| compound | case | method | remark | result |
|---|---|---|---|---|
| adsorbed COH species on the N-terminated (10-11) facet of ε-phase TaN | - | rev-vdW-DF2 | - | adsorbate net charge from Bader charge analysis -1.04 e; ΔΦ_ads at an area of 1.12 nm² per adsorbate 0.08 eV; highest adsorbate normal-mode frequency (harmonic approximation) 3464 cm-1 |
| CO2 on the bare In2O3(111) surface, bixbyite structure | molecular adsorption, coverage 0.56 nm⁻² | r²SCAN+rVV10 | - | Q_Bader(adsorbate), net -0.23 e; change in vacuum level on adsorption 0.71 eV |
| N2O adsorbed on the fluorinated wurtzite ZnO(10-10) surface with a surface F density of 11.9 nm⁻² | molecular adsorption, coverage 0.75 nm⁻² | r²SCAN+rVV10 | the surface is metastable, as it has a lower form | Q_Bader(adsorbate), net 0.00 e; change in vacuum level on adsorption -0.13 eV |
| adsorbed Al(CH3)3 on the aluminum-terminated (001) surface of θ-phase CuAl2 precovered by 21.9 copper atoms per square nanometer | 1.46 nm² of surface per periodic cell | rev-vdW-DF2 | the surface itself rearranges; the layer rearranges into a lower form than its reference; an adsorbed state may be short-lived; the layer has a lower arrangement that the search missed; the layer is metastable | adsorbate net charge from Bader charge analysis 0.21 e; Δφ on adsorption -0.44 eV; highest adsorbate normal-mode frequency (harmonic approximation) 3017 cm-1 |
| Co(iPr-amd)2 adsorbed on Si-terminated CoSi2(111) precovered with 5.4 Cl per nm² | 1.49 nm² cell, iPr-amd: N,N'-diisopropylacetamidinate | rev-vdW-DF2 | includes a transfer of charge that depends on the cell, and is probably overstated | adsorbate net charge from Bader charge analysis 0.55 e; Δφ on adsorption -0.76 eV; highest adsorbate normal-mode frequency (harmonic approximation) 3069 cm-1 |
| SiH4 adsorbate on a clean AlN(10-10) substrate | molecular adsorption, coverage 1.08 nm⁻² | r²SCAN+rVV10 | at best metastable, as a reacted form is lower in r2SCAN+rVV10 | Q_Bader(adsorbate), net -0.06 e; change in vacuum level on adsorption -0.29 eV |
| AlCpI adsorbed on Al-terminated Al3Ta(110) | - | rev-vdW-DF2 | - | adsorbate net charge from Bader charge analysis -0.48 e; ΔΦ_ads at an area of 1.4 nm² per adsorbate -0.25 eV; highest adsorbate normal-mode frequency (harmonic approximation) 3133 cm-1 |
| Ta(NMe2)5 adsorbed on amorphous InGaZnO4 with 6.9 OH per nm² | molecular adsorption, coverage 0.86 nm⁻² | r²SCAN+rVV10 | one small patch, and a learned potential made the glass; the surface is metastable, as it has a lower form; at best metastable, as a reacted form is lower in r2SCAN+rVV10 | Q_Bader(adsorbate), net 0.12 e; change in vacuum level on adsorption -0.58 eV |
| ring-C6 adsorbed on Ru(0001) | ring-C6: a ring of bare carbon atoms | rev-vdW-DF2 | - | adsorbate net charge from Bader charge analysis -1.39 e; ΔΦ_ads at an area of 1.02 nm² per adsorbate 0.09 eV; highest adsorbate normal-mode frequency (harmonic approximation) 1156 cm-1 |
| O-precovered Rh(111) (9.9 O per nm²) with adsorbed H2 | 1.01 nm² of surface per periodic cell | rev-vdW-DF2 | the search may have missed a lower arrangement of the layer | adsorbate net charge from Bader charge analysis 0.00 e; Δφ on adsorption -0.01 eV; highest adsorbate normal-mode frequency (harmonic approximation) 4273 cm-1 |
| Al(CH2CHCH2)(C2H5) adsorbed on the Al/Rh-terminated RhAl(110) surface | - | rev-vdW-DF2 | a bond is so stretched that an adsorbate may be little more than its pieces | adsorbate net charge from Bader charge analysis 0.77 e; ΔΦ_ads at an area of 1.01 nm² per adsorbate -0.79 eV; highest adsorbate normal-mode frequency (harmonic approximation) 3094 cm-1 |
| Ti(NMe2)4 adsorbed on Si(100)-(2×1), with one Cl on each dimer atom | coverage 0.85 per nm², intact | r²SCAN+rVV10 | the gap nearly closes, so it's sensitive to the cell and method | Q_Bader(adsorbate), net 0.03 e; change in vacuum level on adsorption -0.11 eV |
| ScHCp2 adsorbed on Al/Sc-terminated Al3Sc(111) | - | rev-vdW-DF2 | - | adsorbate net charge from Bader charge analysis -0.61 e; ΔΦ_ads at an area of 2.03 nm² per adsorbate -0.41 eV; highest adsorbate normal-mode frequency (harmonic approximation) 3140 cm-1 |
| SnCl4 adsorbed on TiN(111), with a full layer of NH in the places of the next N | coverage 1.08 per nm², intact | r²SCAN+rVV10 | an idealized termination; at best metastable, as a reacted form is lower in r2SCAN+rVV10 | Q_Bader(adsorbate), net -1.45 e; ΔΦ 3.60 eV |
| cyclo[C(CH2CH3)(Si)CHCHCHCH] adsorbate on the Si-terminated IrSi(011) facet (axes b < a < c) | - | rev-vdW-DF2 | - | adsorbate net charge from Bader charge analysis -0.34 e; ΔΦ_ads at an area of 1.57 nm² per adsorbate -0.43 eV; highest adsorbate normal-mode frequency (harmonic approximation) 3103 cm-1 |
| C2H2 on (2×1) Si0.5Ge0.5(100) with the dimer dangling bonds saturated by hydrogen, one H per dimer atom | molecular adsorption, coverage 0.82 nm⁻² | r²SCAN+rVV10 | one random arrangement of the alloy; at best metastable, as a reacted form is lower in r2SCAN+rVV10; some Bader basins are ill defined | Q_Bader(adsorbate), net 0.00 e |
| NH2 on the (211) surface of iridium precovered with 9.1 NH species per nm² | 1.09 nm² of surface per periodic cell | rev-vdW-DF2 | the layer rearranges into a higher form than its reference, and a lower one may exist | adsorbate net charge from Bader charge analysis -0.25 e; Δφ on adsorption -0.25 eV; highest adsorbate normal-mode frequency (harmonic approximation) 3422 cm-1 |
| MoCl4 adsorbed on Mo(110) precovered with 5.3 Cl per nm² | 1.12 nm² cell | rev-vdW-DF2 | the layer rearranges into a higher form than its reference, and a lower one may exist; it may split as it lands | adsorbate net charge from Bader charge analysis -1.20 e; Δφ on adsorption 0.19 eV; highest adsorbate normal-mode frequency (harmonic approximation) 291 cm-1 |
| HfCp2Me2 adsorbed on bare Cu(111) | molecular adsorption, coverage 1.14 nm⁻² | r²SCAN+rVV10 | - | Q_Bader(adsorbate), net 0.04 e; ΔΦ -1.06 eV |
| Co(cyclo[CCHCHCHCH])(CO)2 adsorbed on Al/Co-terminated CoAl(110) | - | rev-vdW-DF2 | - | adsorbate net charge from Bader charge analysis -1.45 e; ΔΦ_ads at an area of 1.6 nm² per adsorbate -0.15 eV; highest adsorbate normal-mode frequency (harmonic approximation) 3147 cm-1 |
| CH3NHCCH2 adsorbed on the Co/Si-terminated CoSi(100) surface | - | rev-vdW-DF2 | - | adsorbate net charge from Bader charge analysis -0.61 e; ΔΦ_ads at an area of 1.17 nm² per adsorbate -0.44 eV; highest adsorbate normal-mode frequency (harmonic approximation) 3351 cm-1 |
| AlEt3 adsorbed on hydroxylated monoclinic ZrO2(-111), with 4.5 bridging OH per nm² | molecular adsorption, coverage 0.75 nm⁻² | r²SCAN+rVV10 | a bond of the surface opens | Q_Bader(adsorbate), net 0.06 e; change in vacuum level on adsorption 0.48 eV |
| α-cristobalite SiO2(101) (4.9 single silanols per nm²) with adsorbed H2O2 | molecular adsorption, coverage 0.61 nm⁻² | r²SCAN+rVV10 | - | Q_Bader(adsorbate), net 0.01 e; change in vacuum level on adsorption -0.35 eV |
| Zr(NMe2)4 adsorbed on bare Ta(110) | molecular adsorption, coverage 0.81 nm⁻² | r²SCAN+rVV10 | - | Q_Bader(adsorbate), net -0.70 e; ΔΦ -1.84 eV |
| aniline adsorbed on a free monolayer of h-BN | molecular adsorption, coverage 0.74 nm⁻² | r²SCAN+rVV10 | - | Q_Bader(adsorbate), net 0.02 e; change in vacuum level on adsorption 0.20 eV |
| atomic Si adsorbed on Si/Ti-terminated Ti5Si3(0001) | - | rev-vdW-DF2 | the program warned about an electronic state | adsorbate net charge from Bader charge analysis -0.76 e; ΔΦ_ads at an area of 1.44 nm² per adsorbate 0.17 eV; highest adsorbate normal-mode frequency (harmonic approximation) 290 cm-1 |
| SiH3 adsorbed on Si-terminated C49-TiSi2(021) (axes a < c < b) | - | rev-vdW-DF2 | - | adsorbate net charge from Bader charge analysis -0.12 e; ΔΦ_ads at an area of 1.36 nm² per adsorbate -0.22 eV; highest adsorbate normal-mode frequency (harmonic approximation) 2172 cm-1 |
| Si3H8 adsorbed on Si-terminated TaSi2(10-12) precovered with 9.2 Cl per nm² | 1.53 nm² of surface per periodic cell | rev-vdW-DF2 | the surface itself rearranges; it may split as it lands; may include a further rebuilding of the surface; the layer is metastable | adsorbate net charge from Bader charge analysis 0.02 e; Δφ on adsorption 0.01 eV; highest adsorbate normal-mode frequency (harmonic approximation) 2162 cm-1 |
| tricarbonyl(2,3-dimethylbutadiene)ruthenium adsorbed on bare α-MoO3(010) | molecular adsorption, coverage 0.77 nm⁻² | r²SCAN+rVV10 | the gap nearly closes, so it's sensitive to the cell and method | Q_Bader(adsorbate), net 0.17 e; change in vacuum level on adsorption -0.70 eV |
| atomic F adsorbed on hydroxylated rutile SnO2(110), with 4.7 terminal OH and 4.7 bridging OH per nm² | adsorbate density 0.78 nm^-2 | r²SCAN+rVV10 | at best metastable, as a reacted form is lower in r2SCAN+rVV10 | Q_Bader(adsorbate), net -0.54 e; change in vacuum level on adsorption 0.30 eV; absolute value of the Hirshfeld magnetic moment on the adsorbate 0.37 Bohr magnetons |
| atomic O adsorbed on Mo/N-terminated β-Mo2N(001) | - | rev-vdW-DF2 | - | adsorbate net charge from Bader charge analysis -1.05 e; ΔΦ_ads at an area of 1.08 nm² per adsorbate 0.07 eV; highest adsorbate normal-mode frequency (harmonic approximation) 475 cm-1 |
| TaF5 adsorbate on a clean TiO2(101) substrate (anatase phase) | molecular adsorption, coverage 0.86 nm⁻² | r²SCAN+rVV10 | - | Q_Bader(adsorbate), net -0.16 e; change in vacuum level on adsorption 0.71 eV |